Relaxed structures from a DFT study of an N dangling bond (backed by two Si) near the interface of Si3N4 on the polar faces of Al0.25Ga0.75N

They can include metastable forms and reference structures, such as a clean host or a free molecule. Learned potentials proposed many of the starting structures, and made any amorphous part.

A reaction's end (Al20Ga55H23N146Si50), relaxed in HSE06:
294
Lattice="11.4786 0 0 -0.4415 11.4701 0 -0.3003 -0.2072 23.7841" pbc="T T T"
H 7.313 10.321 0.02
N 10.204 1.203 0.475
N 0.041 6.638 0.533
N 9.176 4.413 0.675
N 6.993 1.984 0.8
N 3.834 2.719 0.831
N 0.752 3.529 0.835
N 6.091 5.03 0.762
N 4.306 11.077 0.767
N 8.308 7.377 0.92
N 5.246 8.046 0.917
N 2.125 8.905 0.87
N 10.562 9.686 0.857
N 1.642 0.432 1.026
N 3.101 5.811 0.964
N 7.475 10.425 1.009
Ga 8.745 2.502 1.242
Ga 10.141 7.861 1.342
Al 9.253 10.976 1.331
Ga 6.541 0.276 1.42
Al 0.401 1.695 1.374
Ga 5.69 3.196 1.396
Ga 10.953 4.879 1.393
Ga 7.835 5.577 1.44
Ga 1.789 7.053 1.382
Ga 3.379 0.903 1.451
Ga 2.581 4.099 1.458
Al 4.765 6.272 1.454
Ga 6.99 8.635 1.546
Ga 3.906 9.333 1.503
Al 0.839 10.19 1.458
N 9.228 10.943 3.246
N 0.352 1.767 3.287
N 8.792 2.519 3.252
N 10.964 4.852 3.307
N 10.102 7.844 3.301
N 6.528 0.207 3.37
N 3.502 0.96 3.394
N 5.663 3.325 3.355
N 2.576 4.057 3.405
N 7.827 5.55 3.364
N 4.828 6.332 3.375
N 1.734 7.114 3.377
N 3.9 9.325 3.427
N 0.861 10.077 3.354
N 6.95 8.616 3.453
Ga 1.688 0.455 3.917
Ga 6.998 2.016 3.926
Ga 9.203 4.29 3.95
Al 3.043 5.831 3.922
Ga 10.544 9.65 3.941
Ga 10.095 1.248 3.95
Ga 3.906 2.761 3.993
Ga 0.803 3.529 3.97
Al 6.09 5.059 3.974
Ga -0.033 6.611 3.997
Ga 8.331 7.343 3.98
Al 5.218 8.081 4.017
Al 2.142 8.854 4.007
Ga 7.453 10.438 3.973
Ga 4.349 11.146 4.042
N 3 5.844 5.849
N 1.695 0.464 5.893
N 10.096 1.229 5.9
N 6.988 1.959 5.9
N 3.896 2.753 5.933
N 0.775 3.548 5.923
N 9.253 4.301 5.9
N 6.108 5.043 5.859
N -0.031 6.56 5.946
N 8.335 7.361 5.915
N 5.194 8.129 5.896
N 2.166 8.852 5.905
N 10.534 9.652 5.89
N 7.423 10.456 5.924
N 4.37 11.13 5.99
Al 6.549 0.214 6.534
Ga 8.761 2.5 6.514
Ga 5.67 3.26 6.533
Ga 2.57 4.053 6.524
Al 10.983 4.803 6.525
Ga 7.874 5.558 6.498
Ga 4.775 6.32 6.515
Al 1.723 7.094 6.493
Ga 10.113 7.874 6.537
Ga 6.976 8.645 6.507
Al 3.896 9.365 6.526
Ga 0.833 10.149 6.548
Ga 9.21 10.918 6.547
Ga 3.453 0.966 6.565
Ga 0.386 1.74 6.558
N 6.538 0.216 8.437
N 10.991 4.789 8.42
N 7.827 5.552 8.432
N 1.726 7.094 8.382
N 6.946 8.625 8.45
N 3.923 9.328 8.415
N 3.424 1 8.526
N 0.417 1.7 8.528
N 8.757 2.501 8.455
N 5.632 3.283 8.49
N 2.611 4.007 8.483
N 4.827 6.314 8.474
N 10.105 7.91 8.476
N 0.846 10.19 8.521
N 9.211 10.914 8.497
Ga 9.198 4.309 9.027
Al 6.106 5.032 9.05
Ga -0.039 6.601 9.025
Ga 8.313 7.358 9.015
Al 5.223 8.088 9.028
Ga 10.088 1.235 9.108
Ga 6.98 1.998 9.091
Al 3.898 2.757 9.102
Ga 0.843 3.515 9.13
Ga 3.022 5.814 9.09
Ga 2.154 8.856 9.108
Ga 7.427 10.408 9.086
Ga 4.311 11.133 9.064
Al 1.718 0.453 9.167
Ga 10.56 9.693 9.191
N 9.194 4.31 10.95
N 6.126 4.998 10.943
N -0.02 6.639 10.948
N 8.341 7.378 10.923
N 5.21 8.082 10.915
N 3.902 2.763 11.002
N 2.963 5.84 11.036
N 7.429 10.409 11.048
N 4.264 11.044 11.004
N 1.686 0.45 11.089
N 10.067 1.293 11.05
N 7.036 1.978 11.061
N 0.819 3.495 11.126
N 2.176 8.804 11.075
N 10.556 9.752 11.209
Ga 10.967 4.862 11.523
Ga 6.464 0.165 11.591
Al 0.352 1.706 11.645
Al 8.785 2.576 11.573
Ga 5.668 3.227 11.627
Ga 7.859 5.616 11.577
Ga 4.781 6.268 11.555
Ga 10.096 7.897 11.6
Ga 6.981 8.592 11.561
Al 3.925 9.261 11.598
Ga 3.475 0.964 11.703
Al 1.667 7.07 11.673
Ga 2.603 4.056 11.78
Ga 9.13 11.025 11.753
Ga 0.942 10.115 11.863
H 0.235 1.508 13.223
H 3.711 1.121 13.286
N 6.095 0.022 13.423
N 8.939 2.943 13.379
N 10.793 5.194 13.449
N 6.972 8.27 13.446
N 8.073 5.761 13.491
N 5.007 6.098 13.452
N 1.385 7.153 13.544
N 9.982 7.806 13.492
N 4.052 8.683 13.55
N 5.57 3.137 13.731
N 2.947 4.277 13.657
N 9.018 0.003 13.804
N 1.573 9.83 13.809
H 6.54 3.391 13.944
H -0.021 4.53 13.873
Si 9.15 4.561 13.925
H 4.258 9.615 13.941
Si 8.386 7.402 13.999
Si 5.482 7.609 14.037
Si -0.222 6.834 14.108
Si 4.547 4.649 14.213
H 0.45 2.651 14.302
Si 2.378 8.343 14.309
H 9.317 10.983 14.356
Si 5.609 1.352 14.452
Si 6.955 11.194 14.486
Si 8.84 1.725 14.562
N 0.554 3.39 15.007
N 7.262 1.389 15.148
Si 2.173 3.906 15.123
Si 0.9 10.606 15.102
N 1.531 0.807 15.374
N 10.676 10.657 15.515
N 9.202 4.314 15.592
N 3.369 2.747 15.705
N 5.681 7.654 15.747
N 8.45 7.843 15.705
N 4.66 0.478 15.766
N 10.101 1.84 15.757
N 6.585 10.179 15.783
N 4.697 4.839 15.945
N -0.394 6.78 15.858
Si 10.615 3.459 16.021
N 2.803 8.045 16
Si -0.095 0.812 16.123
Si 3.025 1.186 16.14
H 9.035 5.103 16.2
N 1.942 5.254 16.252
Si 7.027 8.588 16.283
Si 9.794 7.572 16.732
Si 4.368 7.932 16.741
N 1.277 10.02 16.741
Si 4.531 3.35 16.84
Si 5.265 10.87 16.77
H 6.411 2.06 16.922
Si 0.485 5.751 17
Si 3.435 5.398 17.053
Si -0.373 10.2 17.135
Si 2.506 9.161 17.434
N 4.237 9.58 17.366
N 11.064 4.215 17.464
N 5.687 2.367 17.577
H 6.806 6.051 17.695
N -0.151 0.317 17.843
N 2.587 1.363 17.785
N 10.279 8.913 17.753
N 9.397 6.429 17.937
N 4.05 6.706 17.947
N 6.835 0.126 18.024
N 7.073 8.77 17.999
N 3.494 4.011 18.059
H 2.022 0.629 18.183
N 0.597 6.753 18.432
H 8.74 2.148 18.523
Si 7.928 5.994 18.647
Si 7.357 10.365 18.72
Si 2.673 2.735 18.796
Si 10.06 3.894 18.902
Si 5.901 1.287 19.005
N 9.649 2.212 18.971
N 8.354 4.433 19.199
Si 10.564 6.516 19.221
N 2.126 8.84 19.169
Si 10.361 0.684 19.261
N 8.966 10.676 19.331
Si 10.089 9.294 19.443
Si 6.498 8.127 19.563
Si 4.27 6.284 19.667
N 4.982 -0.056 19.807
N 1.301 3.036 19.825
Si 1.602 7.27 19.774
N 10.931 4.983 19.928
N 3.813 2.298 19.98
N 5.42 4.91 20.028
N 2.558 5.866 20.122
N 7.495 6.864 20.096
N 4.893 7.928 20.116
N 6.396 2.49 20.222
N 9.89 7.782 20.158
N 6.637 9.756 20.164
Si 7.103 4.06 20.293
N -0.026 9.906 20.321
N 2.139 0.325 20.351
Si 1.72 10.067 20.392
Si 1.124 4.665 20.465
Si 4.893 3.371 20.611
Si 4.783 9.745 20.643
Si 3.771 0.733 20.651
Si 1.125 1.602 20.898
H -0.391 10.701 20.859
N 10.986 0.934 20.988
Si 8.689 7.379 21.313
H 0.12 8.214 21.317
N 0.688 7.372 21.388
N 3.146 9.895 21.496
Si 7.261 10.092 21.762
N 8.375 0.276 22.018
N 7.346 4.327 22.032
N 0.772 4.832 22.181
N 9.545 6.034 22.208
N 8.197 8.743 22.173
N 5.532 10.15 22.249
H 7.569 0.826 22.329
N 4.06 0.939 22.332
N 4.507 3.643 22.268
Si 9.812 1.254 22.37
N 1.66 2.29 22.396
N 10.107 3.035 22.38
H 5.458 6.141 22.392
Si -0.169 6.244 22.49
H 0.537 10.124 22.556
Si 8.957 4.409 22.685
Si 5.761 4.752 22.791
Si 4.052 10.826 22.798
Si 3.42 2.412 22.894
Si 0.366 3.351 22.895
H 0.712 10.726 22.979
H 1.882 8.694 23.634
H 10.229 9.467 23.619
H 7.958 7.335 23.694
H 4.975 7.892 23.682

A reaction's end (Al20Ga55H23N146Si50), relaxed in HSE06:
294
Lattice="11.4786 0 0 -0.4415 11.4701 0 -0.3003 -0.2072 23.7841" pbc="T T T"
H 7.314 10.322 0.02
N 10.204 1.204 0.475
N 0.042 6.639 0.533
N 9.176 4.414 0.675
N 6.993 1.984 0.8
N 3.834 2.719 0.831
N 0.752 3.53 0.835
N 6.091 5.031 0.762
N 4.306 11.078 0.767
N 8.308 7.377 0.92
N 5.246 8.046 0.917
N 2.125 8.905 0.87
N 10.563 9.687 0.857
N 1.642 0.432 1.026
N 3.101 5.811 0.964
N 7.476 10.425 1.009
Ga 8.746 2.502 1.242
Ga 10.141 7.861 1.342
Al 9.253 10.977 1.332
Ga 6.541 0.277 1.42
Al 0.401 1.695 1.374
Ga 5.69 3.196 1.396
Ga 10.953 4.88 1.393
Ga 7.835 5.578 1.44
Ga 1.789 7.054 1.382
Ga 3.379 0.903 1.451
Ga 2.581 4.099 1.458
Al 4.765 6.272 1.455
Ga 6.991 8.635 1.546
Ga 3.906 9.334 1.503
Al 0.839 10.191 1.457
N 9.228 10.944 3.246
N 0.352 1.768 3.286
N 8.792 2.52 3.252
N 10.964 4.853 3.307
N 10.103 7.844 3.301
N 6.529 0.207 3.37
N 3.502 0.96 3.394
N 5.663 3.326 3.355
N 2.576 4.058 3.405
N 7.827 5.551 3.364
N 4.828 6.332 3.375
N 1.734 7.115 3.377
N 3.9 9.325 3.427
N 0.861 10.078 3.354
N 6.95 8.617 3.453
Ga 1.688 0.456 3.917
Ga 10.095 1.249 3.95
Ga 6.998 2.016 3.926
Ga 9.204 4.291 3.95
Al 3.043 5.832 3.922
Ga 10.544 9.65 3.941
Ga 3.906 2.761 3.993
Ga 0.803 3.53 3.97
Al 6.09 5.059 3.974
Ga -0.033 6.611 3.997
Ga 8.331 7.344 3.98
Al 5.218 8.081 4.017
Al 2.142 8.855 4.007
Ga 7.453 10.438 3.973
Ga 4.35 11.146 4.042
N 3 5.844 5.849
N 1.695 0.465 5.893
N 10.096 1.23 5.9
N 6.988 1.959 5.899
N 3.896 2.754 5.933
N 0.776 3.548 5.923
N 9.253 4.302 5.9
N 6.108 5.044 5.859
N -0.031 6.56 5.946
N 8.336 7.361 5.915
N 5.194 8.13 5.896
N 2.166 8.853 5.905
N 10.535 9.653 5.889
N 7.423 10.457 5.924
N 4.371 11.131 5.99
Al 6.549 0.215 6.534
Ga 8.761 2.501 6.514
Ga 5.67 3.26 6.533
Ga 2.57 4.054 6.524
Al 10.983 4.803 6.525
Ga 7.874 5.559 6.497
Ga 4.775 6.321 6.515
Al 1.723 7.094 6.493
Ga 10.113 7.875 6.536
Ga 6.977 8.645 6.506
Al 3.897 9.365 6.526
Ga 0.833 10.149 6.548
Ga 9.21 10.918 6.547
Ga 3.454 0.966 6.565
Ga 0.386 1.74 6.558
N 6.538 0.216 8.437
N 10.991 4.79 8.42
N 7.827 5.553 8.432
N 1.726 7.094 8.382
N 6.946 8.626 8.45
N 3.923 9.328 8.415
N 3.424 1.001 8.526
N 0.417 1.7 8.528
N 8.757 2.502 8.454
N 5.632 3.283 8.49
N 2.611 4.008 8.483
N 4.827 6.314 8.474
N 10.105 7.91 8.476
N 0.846 10.191 8.521
N 9.211 10.914 8.497
Ga 9.198 4.31 9.027
Al 6.106 5.032 9.05
Ga -0.039 6.602 9.025
Ga 8.313 7.358 9.015
Al 5.223 8.088 9.028
Ga 10.088 1.235 9.108
Ga 6.981 1.999 9.091
Al 3.898 2.758 9.102
Ga 0.843 3.515 9.13
Ga 3.022 5.814 9.09
Ga 2.154 8.857 9.108
Ga 7.427 10.408 9.086
Ga 4.311 11.133 9.064
Al 1.718 0.453 9.167
Ga 10.56 9.693 9.191
N 9.194 4.311 10.95
N 6.127 4.998 10.942
N -0.02 6.639 10.948
N 8.341 7.378 10.923
N 5.21 8.082 10.915
N 3.902 2.764 11.002
N 2.963 5.84 11.036
N 7.429 10.409 11.048
N 4.264 11.045 11.004
N 1.686 0.45 11.089
N 10.067 1.293 11.05
N 7.037 1.979 11.061
N 0.819 3.495 11.126
N 2.176 8.804 11.075
N 10.556 9.753 11.209
Ga 10.967 4.863 11.523
Ga 6.464 0.166 11.591
Al 0.352 1.707 11.645
Al 8.785 2.577 11.573
Ga 5.668 3.227 11.627
Ga 7.86 5.616 11.577
Ga 4.781 6.269 11.555
Ga 10.096 7.898 11.6
Ga 6.981 8.593 11.561
Al 3.925 9.262 11.598
Ga 3.475 0.965 11.703
Al 1.667 7.07 11.672
Ga 2.603 4.056 11.78
Ga 9.13 11.026 11.753
Ga 0.942 10.115 11.863
H 0.235 1.508 13.223
H 3.711 1.121 13.286
N 6.095 0.023 13.423
N 8.939 2.943 13.378
N 10.794 5.194 13.448
N 6.972 8.271 13.446
N 8.073 5.761 13.49
N 5.007 6.099 13.452
N 1.385 7.154 13.544
N 9.983 7.806 13.492
N 4.052 8.683 13.55
N 5.57 3.137 13.731
N 2.947 4.277 13.657
N 9.019 0.004 13.803
N 1.574 9.83 13.809
H 6.54 3.392 13.944
H -0.021 4.53 13.872
Si 9.15 4.561 13.925
H 4.258 9.616 13.941
Si 8.386 7.402 13.999
Si 5.482 7.609 14.037
Si -0.222 6.835 14.108
Si 4.547 4.649 14.213
H 0.45 2.651 14.302
Si 2.378 8.344 14.309
H 9.318 10.983 14.355
Si 5.609 1.353 14.451
Si 6.955 11.194 14.486
Si 8.84 1.725 14.562
N 0.554 3.39 15.007
N 7.262 1.389 15.148
Si 2.173 3.906 15.123
Si 0.9 10.607 15.102
N 1.532 0.807 15.374
N 10.676 10.658 15.515
N 9.202 4.315 15.592
N 3.37 2.747 15.706
N 5.681 7.654 15.747
N 8.45 7.843 15.705
N 4.66 0.479 15.766
N 10.101 1.84 15.757
N 6.586 10.18 15.783
N 4.697 4.84 15.945
N -0.394 6.781 15.858
Si 10.615 3.46 16.021
N 2.803 8.045 16
Si -0.095 0.812 16.123
Si 3.025 1.186 16.14
H 9.034 5.103 16.2
N 1.942 5.255 16.252
Si 7.027 8.588 16.283
Si 9.794 7.573 16.732
Si 4.368 7.932 16.741
N 1.277 10.02 16.741
Si 4.531 3.35 16.84
Si 5.265 10.87 16.769
H 6.41 2.06 16.922
Si 0.485 5.751 17
Si 3.435 5.398 17.053
Si -0.373 10.201 17.135
Si 2.506 9.162 17.434
N 4.237 9.581 17.365
N 11.064 4.216 17.464
N 5.687 2.367 17.577
H 6.806 6.053 17.695
N -0.151 0.318 17.843
N 2.587 1.363 17.785
N 10.278 8.913 17.753
N 9.397 6.43 17.937
N 4.05 6.707 17.947
N 6.835 0.126 18.024
N 7.073 8.771 17.999
N 3.494 4.011 18.059
H 2.021 0.63 18.182
N 0.597 6.753 18.432
H 8.742 2.149 18.518
Si 7.928 5.995 18.647
Si 7.357 10.365 18.72
Si 2.673 2.735 18.795
Si 10.06 3.894 18.902
Si 5.901 1.287 19.005
N 9.649 2.213 18.971
N 8.354 4.433 19.199
Si 10.564 6.517 19.221
N 2.126 8.841 19.169
Si 10.361 0.685 19.261
N 8.966 10.676 19.331
Si 10.089 9.294 19.442
Si 6.498 8.127 19.563
Si 4.27 6.284 19.667
N 4.982 -0.056 19.807
N 1.301 3.037 19.825
Si 1.602 7.271 19.775
N 10.931 4.984 19.928
N 3.814 2.299 19.979
N 5.42 4.911 20.028
N 2.558 5.867 20.122
N 7.495 6.864 20.097
N 4.893 7.928 20.116
N 6.396 2.49 20.223
N 9.89 7.783 20.158
N 6.637 9.757 20.164
Si 7.103 4.061 20.293
N -0.026 9.907 20.319
N 2.139 0.325 20.352
Si 1.72 10.068 20.392
Si 1.124 4.665 20.465
Si 4.893 3.372 20.611
Si 4.783 9.745 20.644
Si 3.771 0.734 20.652
Si 1.125 1.603 20.899
H -0.391 10.702 20.856
N 10.986 0.935 20.988
Si 8.69 7.38 21.313
H 0.12 8.214 21.316
N 0.689 7.373 21.388
N 3.146 9.895 21.497
Si 7.26 10.092 21.762
N 8.375 0.276 22.018
N 7.346 4.328 22.032
N 0.772 4.833 22.181
N 9.545 6.035 22.208
N 8.198 8.744 22.173
N 5.532 10.151 22.249
H 7.569 0.827 22.328
N 4.06 0.939 22.332
N 4.507 3.644 22.268
Si 9.813 1.255 22.37
N 1.66 2.291 22.396
N 10.107 3.036 22.38
H 5.458 6.141 22.392
Si -0.168 6.245 22.49
H 0.538 10.119 22.558
Si 8.957 4.409 22.685
Si 5.761 4.752 22.791
Si 4.052 10.827 22.798
Si 3.42 2.413 22.894
Si 0.366 3.351 22.895
H 0.713 10.724 22.978
H 1.882 8.694 23.634
H 10.228 9.467 23.62
H 7.958 7.336 23.694
H 4.975 7.893 23.682
